Calculated properties

## surface reaction Al(C2H5)Cl_ads → AlCl_ads + C2H5_ads on Ni2Al3(10-11), Al termination
rev-vdW-DF2 results
remark: the barrier may be too low, as DFT didn't follow the whole path
Al-C separation at the saddle point for the dissociating bond: 2.56 angstrom
rigid-slab imaginary frequency at the first-order saddle point, given as a positive number: 52 1/cm
net QTAIM charge on the adsorbate in the transition state: -0.86 e
ZPE difference between transition state and initial state: -0.03 eV